DFT results

We ran HISS on PtTe (space group R3m, no. 160) and found that its calculated band gap is 0.00 eV. When PtTe (orthorhombic) is measured, the band gap is 0 eV (a metal, no gap).
When CaCdO2 (space group R-3m, no. 166) is calculated with SevenNet-l3i5 (machine-learned potential), the elastic constant C44 is 38.58 GPa, the Poisson's ratio (Hill average) is 0.320, the longitudinal speed of sound in a polycrystal is 5.524 km/s, the transverse speed of sound in a polycrystal is 2.844 km/s and the elastic Debye temperature is 394.6 K.
When Mg2Cd2Te3S (space group Pm, no. 6) is calculated with r2SCAN, the formation energy is -0.83 eV/atom.
When Cd2MgSe2Te (space group Immm, no. 71) is calculated with SevenNet-0 (machine-learned potential), the formation energy is -0.63 eV/atom.